Calculations on GaMo4S8 [F-43m] with PBE yield a site magnetic moment (max.) of 0.16 μB, a magnetisation μ$_{0M}$ of 0.05 T, an abs(P(E$_F$)) of 78 % and an energy gain of the FM state over the most stable alternative spin configuration of 6 meV per magnetic atom.

Calculations on orthorhombic RbNiMoCl$_6$ [P222$_1$] with r2SCAN+U+rVV10 yield a net magnetic moment μ of 0.00 Bohr magnetons per atom.

With r2SCAN, we obtain for hexagonal TiZn$_2$ [P6/mmm] a net magnetic moment μ of 0.00 Bohr magnetons per atom.

Calculations on RbMnO2 [I-42d] with r2SCAN+rVV10 yield a theoretical density of 4.44 g cm⁻³ and a cohesive energy (E$_{coh}$) of 4.39 eV per atom.

With r2SCAN, we obtain for tetragonal LiInF$_4$ [I4$_1$/a] a formation enthalpy of -2.95 eV per atom.

With r2SCAN+rVV10, we obtain for tetragonal AgCuAl$_2$Te$_4$ [I$\bar{4}$] a V/N of 28.6 Å³ per atom.

With PBE, we obtain for La3Mn2As2F7 [Imm2] a theoretical density of 5.21 g cm⁻³, a decomposition energy ΔE$_d$ (compound minus competing phases) of 92 meV atom⁻¹ and a cohesive energy (E$_{coh}$) of 5.33 eV per atom.

Calculations on hexagonal NaLiOs$_2$O$_6$ [P$\bar{6}$2c] with r2SCAN yield a calculated VBM–CBM gap of 0.90 eV.

With r2SCAN, we obtain for hexagonal YMnCo$_4$ [P6$_3$/mmc] a net magnetic moment μ of 1.60 Bohr magnetons per atom.

Calculations on α-ThSi$_2$ with r2SCAN yield a formation enthalpy of -0.61 eV per atom. Measurements on it find a formation enthalpy of -42 kcal/mol, or -0.607 eV/atom (Cc (tetragonal, α), 298 K).

Calculations on TlClO3 [R3m] with HSE06 yield a formation enthalpy of -0.23 eV per atom. Measurements on TlClO3 (phase not stated) find a formation enthalpy of -134 kJ/mol (298 K).

With r2SCAN, we obtain for Zr2BS [R-3m] a theoretical density of 5.68 g cm⁻³, a decomposition energy ΔE$_d$ (compound minus competing phases) of -27 meV atom⁻¹, a cohesive energy (E$_{coh}$) of 6.49 eV per atom and a total density of states (TDOS) at E$_F$ of 0.31 per eV per atom.